Computed values

We ran r2SCAN on Ni2AuAl (space group Pmmn) and found that its states at the Fermi level is 0.41 per eV per atom. We ran r2SCAN on Sr2Pd9Al16 (space group Immm) and found that its states at the Fermi level is 0.30 per eV per atom. When Pd6Au5Bi (space group Immm) is calculated with r2SCAN, the states at the Fermi level is 0.30 per eV per atom. When Ca2Pt3CuGa4 (space group P-4m2) is calculated with r2SCAN, the states at the Fermi level is 0.46 per eV per atom. We ran r2SCAN on V2W6Mo (space group P-3m1) and found that its states at the Fermi level is 0.40 per eV per atom. We ran r²SCAN+U on YbV4O8 (space group P2_1/c) and found that its states at the Fermi level is 0.34 per eV per atom. We ran r²SCAN+rVV10 on La5IrSe4 (space group I4/mmm) and found that its states at the Fermi level is 0.59 per eV per atom. When Hf2NiIr (space group P2_1/m) is calculated with r2SCAN, the states at the Fermi level is 0.62 per eV per atom.